At the DFT-r2SCAN level, a tetragonal Ta4NbW(101) slab in P4/mmm (9.3 Å film) shows an E_surf of 2.96 J/m².
At the vdW-DF3-opt2 level, a tetragonal Y4CS3(100) slab in I4/mmm (13.4 Å film) (remark: doubtful: it includes the strain energy of another functional's geometry) shows an E_surf of 0.87 J/m².